Computed values

monoclinic Ga2PAs (Cm, No. 8), +4.5% biaxial (001) strain at constant perpendicular cell length by HSE06@PBE => calculated band gap 0.53 eV; vs experimental value: unstrained GaP0.5As0.5 (alloy, F-43m): band gap 2.05 eV
Pb2FeNbO6 (P4/mmm) by r2SCAN meta-GGA => net magnetic moment 0.48 μB/atom
Mo2Ru5Co (Amm2) by MACE-MPA-0 (machine-learned potential) => bulk modulus 285 GPa
monoclinic K2O6IBr (Cm, No. 8) by GGA-PBEsol => volume 16.9 Å³/atom